Pt₂NiGe (I4/mcm, tetragonal)
functional: r2SCAN
interband imaginary permittivity ε″ at 0.5 eV: 35
interband imaginary permittivity ε″ at 0.75 eV: 30
interband imaginary permittivity ε″ at 1 eV: 35
interband imaginary permittivity ε″ at 1.25 eV: 34
interband imaginary permittivity ε″ at 1.5 eV: 42
interband imaginary permittivity ε″ at 2 eV: 46

Ti₃C₂ (Fddd, orthorhombic)
functional: r2SCAN
electronic DOS at the Fermi energy: 0.33 per eV per atom

Y4AgTe3 (Cmmm)
functional: r2SCAN+rVV10
electronic DOS at the Fermi energy: 0.67 per eV per atom

Pr₂ZnMnO₆ (C2/m, monoclinic)
functional: r2SCAN+U shifted to the HSE06 gap
remark: 4f levels left out
direct optical absorption onset E_onset at 1 μm⁻¹: 3.67 eV
calculated absorption onset energy minus bandgap: 0.20 eV
direct optical absorption onset E_onset at 10 μm⁻¹: 3.91 eV
direct optical absorption coefficient α at λ = 589 nm: 0.00 per μm
photovoltaic efficiency limit of a 0.5 μm film from direct optical transitions: 0.6 %

Ni₅Ga₆ (Immm, orthorhombic)
functional: r2SCAN
Ni–Ga nearest-neighbor distance: 2.43 Å

Na3Cr2PuS6 (C2/m)
functional: r2SCAN
E_f: -1.45 eV atom⁻¹

LiPdH (P4/mmm)
functional: r2SCAN
E_f: -0.40 eV atom⁻¹

Fe₄Ni₇Rh (P-1, triclinic)
functional: r2SCAN
electronic DOS at the Fermi energy: 0.66 per eV per atom

NiFe2Br6Cl2 (P-3)
functional: r2SCAN+U+rVV10
conduction-band effective mass: 9.80 m₀

CsNpBr₄ (Cmcm, orthorhombic)
functional: r2SCAN+rVV10
electron density-of-states effective mass: 26 m₀
effective density of states in the conduction band at room temperature: 3.3e+21 cm⁻³
energy separation to the next conduction band of the same spin: 0.00 eV
hole DOS mass mdh: 21 m₀
effective density of states for holes at room temperature: 2.4e+21 cm⁻³
VB1–VB2 splitting in the spin channel of the VBM: 0.00 eV

ordered BaTe₀.₈S₀.₂ (Immm, orthorhombic)
functional: r2SCAN+rVV10
elastic stiffness C44: 12.6 GPa
elastic stiffness C55: 36.1 GPa
elastic stiffness C66: 12.8 GPa

La₆MgGa₂ (Immm, orthorhombic)
functional: r2SCAN
intraband plasma frequency: 1.66 eV
RMS Fermi velocity: 1.80 ×10⁵ m/s
ρλ: 34.6 ×10⁻¹⁶ Ω m²
min. plasma freq.: 1.54 eV
highest plasma frequency ωp in any direction: 1.74 eV
resistivity scaling figure of merit ρλ for the best axis: 32.2 ×10⁻¹⁶ Ω m²